Relaxed structures from a DFT study of interstitial O near the interface of amorphous HfO2 on amorphous InGaZnO4

They can include metastable forms and reference structures, such as a clean host or a free molecule. Learned potentials proposed many of the starting structures, and made any amorphous part.

A periodic cell (Ga20Hf40In20O161Zn20, charge -1, net moment 1 μB), relaxed in HSE06:
261
Lattice="11 0 0 0 11 0 0 0 26.3517" pbc="T T T"
O 7.964 1.129 0.077
O 6.135 8.413 0.061
In 1.728 9.429 0.262
O 4.374 5.808 0.381
O 5.15 0.115 0.493
O 3.475 8.397 0.647
Ga 0.913 4.266 0.693
Zn 5.184 2.057 0.922
O 10.476 5.64 0.865
In 9.715 2.061 0.965
O 0.23 8.041 1.093
O 7.693 9.841 1.51
Zn 6.993 7.586 1.636
O 7.24 5.468 1.652
O 1.884 5.31 1.901
In 9.725 9.545 1.852
O 0.77 10.361 1.944
Zn 7.328 0.683 2.042
O 0.766 2.772 1.993
In 4.762 9.737 1.958
In 3.692 6.702 2.136
Ga 9.044 5.508 2.171
O 3.693 2.197 2.28
Ga 0.637 6.678 2.326
O 8.837 7.468 2.261
In 1.965 1.051 2.419
O 6.471 2.454 2.396
O 9.283 3.658 2.567
O 9.28 0.862 2.71
Zn 3.056 3.915 2.815
O 5.369 7.903 2.793
Zn 6.328 4.365 3.003
O 1.992 7.677 3.02
O 3.115 10.367 3.029
O 4.552 5.104 3.311
O 5.879 10.997 3.416
Ga 1.58 9.383 3.543
O 10.479 5.899 3.581
Zn 5.081 1.758 3.695
In 0.186 3.848 3.802
O 10.366 9.255 3.892
Zn 8.37 2.525 3.981
O 1.138 0.849 4.369
O 2.093 4.001 4.54
O 7.61 6.142 4.541
In 9.126 7.599 4.484
In 10.152 0.281 4.635
O 6.936 3.525 4.822
In 5.743 7.407 4.821
O 7.366 8.762 4.865
Ga 6.85 10.466 4.859
O 3.639 6.96 5.036
O 8.183 0.769 5.247
O 10.121 2.778 5.197
O 4.745 2.969 5.156
In 3.747 4.945 5.419
O 1.799 9.252 5.385
Ga 7.247 4.955 5.901
In 1.809 0.296 6.274
O 5.636 5.736 6.316
Ga 2.97 8.11 6.328
O 6.054 0.034 6.383
O 9.862 7.397 6.458
O 4.834 8.578 6.627
O 10.761 10.593 6.56
Zn 0.317 8.634 6.832
O 3.607 0.968 6.96
Ga 10.524 2.988 6.977
Ga 7.518 1.042 7.07
Zn 4.535 2.593 7.081
O 8.283 4.893 7.431
O 1.759 7.217 7.403
Ga 4.614 10.365 7.367
O 3.445 4.32 7.529
O 0.049 4.663 7.51
Ga 9.759 6.014 7.61
O 2.792 9.746 7.639
O 0.801 1.792 7.69
Zn 5.433 7.062 7.745
O 9.052 2.164 7.768
O 6.341 2.35 7.775
Zn 1.795 5.412 8.013
O 8.234 10.715 8.211
In 10.215 0.332 8.473
O 7.067 7.306 8.733
In 7.715 3.444 8.948
O 0.375 9.435 8.885
O 5.44 10.389 9.034
Zn 2.019 2.065 9.127
In 7.31 9.243 9.24
O 4.411 6.403 9.251
Ga 4.175 4.502 9.352
O 10.093 6.6 9.372
Ga 2.193 9.713 9.357
Zn 5.474 1.294 9.532
O 3.906 2.618 9.55
O 6.028 4.469 10.072
O 2.372 5.259 10.122
Ga 10.688 8.254 10.103
O 2.145 0.32 10.209
O 3.503 8.777 10.214
O 7.121 1.914 10.331
O 10.036 0.909 10.442
In 6.252 6.595 10.563
Ga 3.065 7.011 10.589
O 9.097 9.025 10.621
O 8.877 3.911 10.669
Ga 9.534 5.616 10.831
O 1.38 2.608 10.955
O 1.236 7.809 11.038
O 6.367 8.765 11.106
Ga 4.784 9.787 11.16
O 5.009 0.602 11.406
In 8.267 0.593 11.376
Zn 0.628 0.589 11.529
In 3.355 1.767 11.578
Ga 1.66 4.278 11.646
Zn 6.753 3.322 11.724
O 8.095 6.394 11.652
O 10.945 5.089 11.89
O 4.487 6.637 11.883
O 3.471 3.831 12.159
In 9.777 3.169 12.498
O 0.253 9.922 12.545
In 8.506 8.418 12.553
O 7.894 2.112 12.919
Ga 4.433 5.142 12.908
Ga 0.989 8.283 12.927
O 4.176 9.352 12.864
O 8.025 10.468 13.046
O 10.759 1.542 13.212
O 6.158 4.473 13.19
O 2.585 0.963 13.318
O 10.332 7.428 13.318
O 1.964 6.679 13.419
Zn 5.501 8.248 13.545
O 1.175 3.888 13.591
Zn 7.719 5.765 13.727
O 7.192 7.606 13.875
O 9.364 4.572 13.994
Zn 10.272 10.699 13.952
Hf 0.201 5.688 14.108
Zn 3.207 10.296 14.175
Hf 1.417 2.091 14.472
Hf 7.404 0.934 14.642
O 4.227 5.481 14.724
O 1.79 8.822 14.738
O 5.642 2.233 15.11
Hf 2.955 7.127 15.244
Hf 5.65 4.213 15.421
O 4.694 8.167 15.371
O 8.958 10.858 15.387
O 0.656 0.292 15.508
O 8.43 2.331 15.719
O 7.333 5.165 15.68
O 6.067 10.796 15.728
O 2.872 2.584 15.846
O 1.632 5.65 15.798
O 0.089 2.769 15.932
O 10.194 5.983 15.897
O 3.314 10.716 16.067
Hf 9.181 4.243 16.197
Hf 4.52 1.22 16.547
Hf 9.995 1.134 16.564
Hf 1.306 9.718 16.721
Hf 5.852 9.003 16.789
O 7.526 8.006 16.944
O 2.394 7.833 17.123
O 10.8 8.233 17.127
O 5.388 4.286 17.356
Hf 0.597 6.387 17.428
Hf 1.775 3.33 17.479
O 10.895 4.321 17.642
O 10.5 10.585 17.798
O 5.116 7.4 17.94
O 5.874 1.468 18.034
O 8.321 4.596 17.961
Hf 9.052 8.733 18.142
Hf 6.769 6.09 18.161
O 9.348 1.95 18.293
O 3.486 2.259 18.255
O 2.252 10.246 18.357
O 2.115 5.132 18.531
O 5.104 9.931 18.491
O 7.968 10.38 18.54
O 1.045 1.978 18.668
Hf 3.558 8.497 19.01
Hf 5.239 3.199 19.158
O 8.152 7.166 19.21
Hf 9.863 3.735 19.299
O 10.615 6.132 19.309
Hf 9.72 0.383 19.64
Hf 6.348 0.25 19.733
Hf 2.58 0.827 19.691
O 5.87 5.28 19.709
O 1.692 7.765 19.682
O 10.006 9 19.951
O 6.863 2.497 20.174
O 4.587 1.27 20.356
Hf 1.408 5.763 20.36
O 8.669 4.739 20.52
O 0.572 0.155 20.604
O 4.283 7.59 20.645
O 3.04 9.918 20.597
O 9.768 2.165 20.731
O 0.442 4.038 20.721
O 4.19 3.822 20.782
O 8.142 0.17 20.898
Hf 9.288 6.64 20.913
Hf 0.826 9.116 21.027
O 2.304 1.99 21.383
O 6.037 9.906 21.402
Hf 4.706 5.718 21.59
Hf 7.559 3.543 21.745
O 0.188 7.025 21.727
Hf 0.418 2.24 21.887
O 7.971 7.814 21.855
O 2.574 5.931 21.964
Hf 4.239 9.212 22.229
Hf 4.167 2.326 22.313
O 6.549 5.208 22.277
Hf 7.952 9.766 22.366
O 10.107 9.555 22.546
O 2.115 8.693 22.578
O 4.112 0.222 22.805
O 8.982 5.607 22.833
O 6.21 2.429 22.893
O 5.148 7.381 23.048
O 8.801 2.856 23.192
O 4.186 4.291 23.191
O 0.63 0.815 23.445
Hf 1.572 6.974 23.434
O 0.466 3.387 23.529
Hf 7.279 6.732 23.555
O 8.546 0.125 23.994
O 7.28 8.792 24.074
O 3.297 2.094 24.254
Hf 9.75 4.409 24.301
O 4.039 9.263 24.43
Hf 10.433 10.41 24.357
O 6.166 0.351 24.634
Hf 7.406 1.992 24.558
O 0.135 6.028 24.564
O 3.004 6.372 24.654
Hf 4.155 0.226 24.835
O 5.919 5.873 24.873
O 0.649 8.646 24.872
Hf 1.274 2.001 25.023
Hf 4.017 4.417 25.149
O 8.544 6.417 25.216
Hf 4.633 7.473 25.323
O 8.215 3.693 25.453
O 5.558 3.154 25.745
Hf 10.204 7.304 25.822
Hf 7.31 10.023 25.782
O 10.838 0.746 25.918
O 10.75 3.301 25.929
O 9.327 9.259 25.864
O 2.401 0.339 25.972
O 2.298 3.67 25.966
Zn 6.847 4.827 26.234

A periodic cell (Ga20Hf40In20O161Zn20, charge -2), relaxed in HSE06:
261
Lattice="11 0 0 0 11 0 0 0 26.3517" pbc="T T T"
O 7.93 0.993 0.013
O 6.132 8.367 0.085
In 1.79 9.29 0.211
O 4.437 5.731 0.412
O 5.226 0.047 0.46
Ga 0.956 4.317 0.693
O 3.516 8.284 0.675
In 9.513 2.152 0.837
O 10.474 5.595 0.843
Zn 5.311 1.99 1.019
O 0.28 7.962 1.079
O 7.711 9.767 1.514
Zn 7.063 7.495 1.593
O 7.278 5.408 1.703
In 9.773 9.543 1.82
O 0.828 10.278 1.823
O 1.938 5.402 1.897
In 4.874 9.59 1.861
In 2.001 0.993 1.953
O 1.012 2.867 2.008
Zn 7.336 0.567 2.074
O 6.796 2.424 2.224
Ga 9.096 5.505 2.197
In 3.737 6.609 2.21
O 8.894 7.45 2.249
O 3.784 2.072 2.286
Ga 0.727 6.751 2.409
O 9.4 3.646 2.549
O 9.339 0.85 2.62
Zn 2.986 3.747 2.776
O 5.459 7.777 2.771
O 3.266 10.426 2.933
Zn 6.341 4.164 2.993
O 2.034 7.813 3.095
O 4.566 4.845 3.329
O 5.895 10.886 3.404
O 10.55 5.912 3.592
Ga 1.636 9.58 3.563
Zn 8.297 2.456 3.8
In 0.207 3.833 3.766
Zn 4.318 0.962 3.903
O 10.405 9.278 3.879
O 1.238 0.553 4.098
O 2.092 4.034 4.507
O 7.801 6.096 4.546
In 9.243 7.612 4.509
In 10.21 0.347 4.577
O 6.996 3.447 4.799
O 3.812 6.873 4.799
In 5.943 7.265 4.756
O 7.426 8.718 4.932
Ga 6.882 10.419 4.851
O 8.205 0.712 5.205
O 10.3 2.618 5.155
In 3.788 4.871 5.346
O 2.037 9.33 5.436
O 3.726 1.582 5.618
Ga 7.401 4.841 5.854
In 1.988 0.498 6.094
Ga 3.07 7.947 6.052
O 5.759 5.652 6.212
O 6.026 10.989 6.369
O 10.027 7.435 6.477
O 10.936 10.656 6.464
O 4.799 8.391 6.69
Zn 0.482 8.701 6.772
Ga 10.671 3.003 6.92
Ga 7.602 1.03 7.008
Zn 4.575 2.513 7.062
O 3.538 4.313 7.315
O 1.959 7.251 7.314
O 0.202 4.683 7.433
O 8.447 4.872 7.379
Ga 4.876 10.068 7.44
O 1.003 1.829 7.566
Ga 9.902 6.017 7.606
O 9.209 2.151 7.716
O 6.472 2.345 7.67
Zn 5.505 6.822 7.739
O 3.111 10.556 7.685
Zn 1.994 5.401 7.959
O 8.348 10.658 8.065
In 10.32 0.313 8.355
O 7.067 7.333 8.725
O 0.584 9.435 8.786
In 7.935 3.413 8.962
Zn 2.131 2.092 9.059
O 4.086 2.495 9.06
O 5.672 10.322 9.057
O 4.483 6.201 9.26
In 7.522 9.218 9.27
Ga 2.353 9.883 9.259
O 10.186 6.586 9.39
Zn 5.625 1.243 9.487
Ga 4.492 4.312 9.553
O 6.382 4.522 9.921
O 2.29 5.346 10.037
Ga 10.836 8.266 10.042
O 3.631 8.769 9.966
O 2.27 0.41 10.233
O 10.172 0.886 10.302
O 7.214 1.922 10.312
Ga 3.101 7.024 10.501
In 6.284 6.614 10.575
O 9.245 9.05 10.565
O 9.101 3.866 10.701
O 1.591 2.734 10.82
Ga 9.54 5.617 10.876
O 1.353 7.837 10.994
O 6.449 8.791 11.144
Ga 4.839 9.781 11.086
O 5.058 0.595 11.318
In 8.491 0.8 11.415
O 4.442 3.667 11.382
Ga 1.524 4.438 11.441
Zn 0.721 0.806 11.471
In 3.447 1.809 11.562
O 8.114 6.492 11.599
Zn 6.537 3.323 11.747
O 4.418 6.575 11.84
O 10.946 5.175 12.051
O 0.577 10.088 12.414
In 8.497 8.476 12.513
O 4.042 9.416 12.743
Ga 4.199 5.001 12.823
O 7.851 2.188 12.934
In 9.65 3.355 12.924
Ga 1.074 8.412 12.858
O 2.494 4.122 13.031
O 10.972 1.747 13.125
O 8.453 10.604 13.111
O 5.993 4.489 13.32
O 10.328 7.708 13.273
O 2.714 1.232 13.384
O 1.869 6.812 13.446
Zn 5.366 8.368 13.53
Zn 7.3 5.94 13.846
O 7.09 7.813 13.835
Zn 10.419 10.813 13.75
O 8.983 5.034 13.977
Zn 3.111 10.439 14.115
Hf 0.073 5.961 14.175
Hf 1.698 2.654 14.379
O 0.134 3.964 14.439
Hf 7.454 1.026 14.74
O 4.167 5.653 14.652
O 1.873 8.92 14.748
O 5.853 2.312 15.221
Hf 2.947 7.215 15.22
O 4.669 8.3 15.372
O 0.232 10.82 15.447
O 8.81 2.496 15.514
Hf 5.338 4.242 15.489
O 5.96 10.841 15.663
O 3.32 3.041 15.762
O 1.567 5.804 15.755
O 8.648 10.969 15.805
O 7.047 5.296 15.877
O 10.094 6.205 15.981
O 3.174 10.949 16.016
Hf 9.049 4.476 16.092
O 0.892 2.141 16.17
Hf 4.576 1.259 16.523
Hf 10.079 1.116 16.564
Hf 1.32 9.716 16.7
Hf 5.881 9.046 16.776
O 7.576 8.117 16.89
O 2.436 7.86 17.149
O 10.858 8.274 17.226
O 10.875 4.199 17.39
Hf 0.613 6.401 17.433
O 5.279 4.273 17.462
Hf 1.855 3.271 17.562
O 8.327 4.587 17.945
O 5.143 7.41 17.905
O 10.501 10.634 17.947
O 5.89 1.444 18.066
Hf 6.716 6.041 18.106
Hf 9.061 8.763 18.135
O 3.469 2.123 18.226
O 9.374 1.969 18.296
O 2.269 10.271 18.372
O 2.077 5.125 18.518
O 5.112 9.923 18.5
O 7.972 10.376 18.681
O 1.07 2.162 18.983
Hf 3.552 8.503 19.002
O 8.14 7.139 19.125
Hf 5.243 3.163 19.198
Hf 9.917 3.783 19.212
O 10.621 5.982 19.251
Hf 9.652 0.476 19.661
Hf 2.57 0.804 19.725
O 5.862 5.248 19.723
O 1.679 7.738 19.682
Hf 6.34 0.225 19.783
O 9.985 8.739 20.009
O 6.866 2.469 20.195
O 4.573 1.254 20.386
Hf 1.422 5.744 20.376
O 8.678 4.747 20.466
O 0.487 0.125 20.636
O 4.283 7.563 20.64
O 3.031 9.889 20.622
O 9.686 2.258 20.767
O 4.14 3.795 20.783
O 0.443 4.062 20.794
Hf 9.284 6.667 20.822
O 8.13 0.179 20.998
Hf 0.779 9.074 21.038
O 6.025 9.858 21.426
O 2.313 1.922 21.471
Hf 4.729 5.68 21.568
Hf 7.662 3.513 21.724
O 0.196 6.956 21.721
Hf 0.416 2.247 21.848
O 7.951 7.752 21.852
O 2.602 5.895 21.975
Hf 4.217 9.17 22.239
Hf 4.174 2.294 22.331
O 6.559 5.145 22.267
Hf 7.947 9.712 22.385
O 2.102 8.642 22.579
O 10.113 9.487 22.566
O 4.098 0.168 22.836
O 8.977 5.515 22.831
O 6.224 2.399 22.868
O 5.144 7.333 23.071
O 4.202 4.246 23.206
O 8.767 2.835 23.291
O 0.624 0.794 23.446
Hf 1.588 6.916 23.429
O 0.446 3.356 23.534
Hf 7.3 6.65 23.535
O 8.547 0.046 23.995
O 7.305 8.703 24.097
O 3.311 2.052 24.291
Hf 9.738 4.386 24.35
Hf 10.437 10.391 24.359
O 3.996 9.215 24.49
O 6.161 0.265 24.561
Hf 7.338 1.957 24.562
O 0.144 5.994 24.565
O 3.013 6.322 24.685
Hf 4.169 0.189 24.86
O 5.954 5.792 24.882
O 0.665 8.608 24.873
Hf 1.245 2.017 24.995
Hf 4.066 4.344 25.164
O 8.567 6.293 25.221
Hf 4.653 7.393 25.321
O 8.292 3.554 25.631
O 5.606 3.044 25.733
Hf 10.214 7.25 25.839
Hf 7.323 9.981 25.769
O 10.825 0.772 25.902
O 9.351 9.211 25.884
O 10.809 3.298 25.952
O 2.324 3.667 25.966
O 2.432 0.349 26.117
Zn 6.892 4.774 26.275

A periodic cell (Ga20Hf40In20O161Zn20, charge +1, net moment 1 μB), relaxed in HSE06:
261
Lattice="11 0 0 0 11 0 0 0 26.3517" pbc="T T T"
O 7.838 1.035 0.045
O 6.02 8.38 0.098
In 1.715 9.323 0.228
O 5.17 0.072 0.435
O 4.316 5.709 0.438
Ga 0.888 4.38 0.666
O 3.409 8.245 0.694
In 9.483 2.17 0.857
O 10.386 5.627 0.908
Zn 5.253 2.011 0.993
O 0.172 8.006 1.085
O 7.632 9.758 1.504
Zn 7.002 7.567 1.629
O 7.19 5.452 1.706
O 1.92 5.499 1.809
In 4.833 9.586 1.801
O 0.737 10.32 1.807
In 1.88 1.043 1.921
In 9.697 9.599 1.853
O 0.865 2.927 1.985
Zn 7.291 0.59 2.062
O 3.666 2.125 2.174
O 6.638 2.43 2.349
Ga 8.997 5.523 2.272
O 8.809 7.472 2.33
Ga 0.607 6.758 2.386
In 3.588 6.755 2.427
O 9.283 0.83 2.588
O 9.218 3.648 2.653
Zn 2.888 3.796 2.701
O 5.387 7.81 2.82
O 3.174 10.409 2.809
Zn 6.196 4.223 2.901
O 1.87 7.843 3.147
O 4.467 4.914 3.285
O 5.86 10.861 3.363
O 10.468 5.918 3.613
Ga 1.543 9.639 3.576
Zn 4.225 0.905 3.695
In 0.09 3.84 3.785
Zn 8.059 2.499 3.888
O 10.343 9.335 3.91
O 1.197 0.608 4.079
O 2 4.126 4.418
In 9.165 7.638 4.523
In 10.172 0.417 4.59
O 7.689 6.066 4.576
O 3.708 6.905 4.821
In 5.866 7.33 4.827
Ga 6.833 10.461 4.837
O 6.662 3.383 5.025
O 7.368 8.754 4.971
O 8.152 0.78 5.194
O 10.25 2.647 5.217
In 3.708 4.877 5.282
O 3.749 1.497 5.407
O 2.025 9.415 5.432
Ga 7.232 4.88 5.911
In 2.002 0.579 6.096
Ga 3 8.014 6.085
Zn 5.198 2.35 6.286
O 5.609 5.722 6.272
O 6.017 0.064 6.372
O 9.948 7.49 6.471
O 10.935 10.744 6.483
O 4.75 8.439 6.71
Zn 0.403 8.789 6.771
O 3.588 3.616 6.922
Ga 10.653 3.038 6.972
Ga 7.69 0.99 7.077
O 8.327 4.905 7.407
O 1.863 7.377 7.35
O 0.114 4.748 7.469
Ga 4.872 10.129 7.461
O 0.992 1.885 7.632
Ga 9.788 6.072 7.585
O 6.474 2.27 7.73
O 3.123 10.656 7.712
O 9.188 2.169 7.761
Zn 5.411 6.882 7.832
O 3.522 4.705 7.876
O 8.428 10.607 8.068
Zn 1.739 5.637 8.207
In 10.368 0.375 8.424
O 7.102 7.281 8.716
O 0.592 9.509 8.82
In 7.819 3.448 8.945
O 5.718 10.384 9.051
Zn 2.058 2.189 9.165
In 7.535 9.188 9.244
O 10.255 6.667 9.339
Ga 2.371 9.961 9.27
Zn 5.54 1.353 9.463
O 4.517 6.397 9.472
O 3.959 2.604 9.567
Ga 4.238 4.473 9.714
O 3.635 8.892 10.047
Ga 10.881 8.338 10.075
O 6.157 4.465 10.157
O 2.303 5.481 10.182
O 2.157 0.427 10.305
O 7.209 1.936 10.292
O 10.095 0.899 10.394
O 9.052 3.959 10.576
In 6.356 6.634 10.623
O 9.254 9.025 10.597
Ga 3.144 7.171 10.666
Ga 9.637 5.684 10.791
O 1.432 2.739 10.959
O 1.366 7.953 11.107
O 6.507 8.801 11.113
Ga 4.925 9.843 11.123
O 5.088 0.664 11.338
In 8.331 0.636 11.371
Zn 0.638 0.616 11.554
In 3.403 1.8 11.566
O 8.204 6.431 11.643
Zn 6.755 3.317 11.748
Ga 1.697 4.402 11.65
O 3.666 4.018 11.846
O 10.972 5.165 11.947
O 4.564 6.795 12.004
In 9.8 3.239 12.466
In 8.591 8.456 12.558
O 0.275 9.981 12.597
O 4.233 9.438 12.8
O 7.93 2.158 12.902
Ga 4.49 5.226 12.922
Ga 1.032 8.355 12.99
O 8.135 10.516 13.047
O 10.812 1.623 13.188
O 6.199 4.521 13.218
O 2.702 1.062 13.352
O 10.389 7.48 13.375
O 2.002 6.723 13.455
Zn 5.503 8.235 13.488
O 1.361 3.968 13.562
Zn 7.774 5.815 13.757
O 7.229 7.644 13.837
O 9.411 4.596 14.013
Zn 10.28 10.774 13.971
Hf 0.236 5.726 14.129
Zn 3.283 10.334 14.164
Hf 1.457 2.158 14.455
Hf 7.443 0.97 14.659
O 4.218 5.461 14.734
O 1.842 8.865 14.758
O 5.679 2.26 15.103
Hf 2.979 7.133 15.27
O 4.717 8.175 15.33
Hf 5.682 4.235 15.418
O 8.992 10.913 15.424
O 0.693 0.34 15.527
O 8.464 2.373 15.73
O 7.351 5.212 15.701
O 6.104 10.824 15.729
O 1.641 5.661 15.834
O 2.899 2.619 15.854
O 0.128 2.832 15.91
O 10.208 6.019 15.916
O 3.369 10.72 16.071
Hf 9.192 4.285 16.212
Hf 4.525 1.256 16.529
Hf 10.044 1.187 16.592
Hf 1.302 9.732 16.71
Hf 5.83 9.03 16.774
O 7.504 8.04 16.95
O 2.396 7.849 17.139
O 10.804 8.259 17.144
O 5.402 4.307 17.359
Hf 1.768 3.355 17.47
Hf 0.597 6.409 17.452
O 10.877 4.331 17.667
O 10.471 10.603 17.823
O 5.085 7.406 17.927
O 5.848 1.465 18.042
O 8.309 4.626 17.986
Hf 9.039 8.753 18.14
Hf 6.745 6.113 18.163
O 9.335 1.984 18.311
O 3.473 2.281 18.26
O 2.254 10.238 18.351
O 5.094 9.915 18.52
O 1.034 1.94 18.595
O 2.098 5.147 18.556
O 7.954 10.395 18.57
Hf 3.534 8.492 19.009
Hf 5.22 3.211 19.137
O 8.12 7.188 19.215
Hf 9.811 3.782 19.317
O 10.579 6.118 19.335
Hf 9.651 0.41 19.641
Hf 6.301 0.236 19.739
Hf 2.542 0.83 19.651
O 5.853 5.293 19.729
O 1.66 7.757 19.693
O 9.974 8.938 19.979
O 6.828 2.501 20.168
O 4.545 1.256 20.362
Hf 1.367 5.752 20.375
O 0.506 0.166 20.604
O 8.637 4.777 20.582
O 2.977 9.913 20.613
O 0.424 4.008 20.717
O 4.258 7.599 20.673
O 9.691 2.187 20.761
O 4.151 3.825 20.753
O 8.088 0.16 20.922
Hf 9.247 6.695 20.922
Hf 0.792 9.114 21.03
O 2.258 1.984 21.351
O 5.968 9.913 21.445
Hf 4.659 5.709 21.559
Hf 7.487 3.55 21.736
O 0.153 7.014 21.757
Hf 0.374 2.208 21.858
O 7.879 7.809 21.888
O 2.538 5.931 21.984
Hf 4.163 9.219 22.236
Hf 4.111 2.297 22.26
O 6.475 5.207 22.333
Hf 7.881 9.777 22.392
O 2.067 8.67 22.6
O 10.047 9.549 22.569
O 3.997 0.215 22.829
O 6.128 2.409 22.865
O 8.928 5.664 22.903
O 4.124 4.267 23.139
O 5.077 7.37 23.129
O 8.659 2.909 23.248
Hf 1.512 6.952 23.447
O 0.607 0.809 23.451
O 0.367 3.375 23.514
Hf 7.215 6.732 23.566
O 8.49 0.113 23.999
O 7.232 8.754 24.114
O 3.266 2.142 24.27
Hf 9.694 4.391 24.318
Hf 10.378 10.416 24.362
O 6.099 0.282 24.537
O 3.921 9.275 24.507
Hf 7.271 1.973 24.564
O 0.061 6.021 24.6
O 2.931 6.317 24.718
Hf 4.105 0.257 24.852
O 0.597 8.629 24.881
Hf 1.181 2.056 25.005
O 5.782 5.787 25.001
Hf 4.014 4.255 25.063
O 8.42 6.341 25.305
Hf 4.516 7.459 25.291
O 8.26 3.558 25.62
O 5.553 3.009 25.687
Hf 7.244 10.012 25.776
O 10.749 0.831 25.897
O 10.743 3.355 25.938
Hf 10.121 7.288 25.856
O 9.277 9.249 25.869
O 2.266 3.694 25.965
O 2.353 0.392 26.083
Zn 7.024 4.904 26.224
